Calculated properties

## Cd₇Se₃Te₄ (No. 160), [1-100]–[0001] shear strain: +1.2%
r²SCAN results
nearest-neighbor distance averaged over all atoms: 2.729 Å
shortest Te–neighbor distance in the first coordination shell: 2.801 Å
longest Te bond length in the first coordination shell: 2.839 Å

## SrAg₂AuGa₄ (No. 139), +3.6% axial strain along [001] at fixed cross-section
r²SCAN results
nearest-neighbor distance averaged over all atoms: 2.767 Å
shortest Sr–neighbor distance in the first coordination shell: 3.418 Å
longest Sr bond length in the first coordination shell: 3.672 Å

## InAl6P2As5 (Imm2), on the lattice of GaAl6P2As5
r²SCAN results
nearest-neighbor distance averaged over all atoms: 2.417 Å
⟨dNN⟩ (In site, 4-fold coordination): 2.541 Å

## Ta₂WO₈ (No. 1), at the lattice parameters of V₂WO₈
GGA-PBEsol results
nearest-neighbor distance averaged over all atoms: 1.821 Å
⟨dNN⟩ (Ta site, 2-fold coordination): 1.841 Å

## Ni₂AuAl₄ (No. 166), at the lattice parameters of Ni₂CuAl₄
r²SCAN results
nearest-neighbor distance averaged over all atoms: 2.397 Å
⟨dNN⟩ (Au site, 8-fold coordination): 2.626 Å

## ordered PbSe₀.₈Te₀.₂ (No. 156), at the lattice parameters of Hg₅Se₄Te
GGA-PBEsol results
nearest-neighbor distance averaged over all atoms: 2.773 Å
⟨dNN⟩ (Pb site, 4-fold coordination): 2.828 Å

## Ca2SnSiP4 (I-4), on the lattice of Cd2SnSiP4
HSE results
nearest-neighbor distance averaged over all atoms: 2.334 Å
⟨dNN⟩ (Ca site, 4-fold coordination): 2.669 Å

## hafnium germanate (No. 12)
r²SCAN results
remark: doubtful: two programs disagree under PBEsol
nearest-neighbor distance averaged over all atoms: 1.837 Å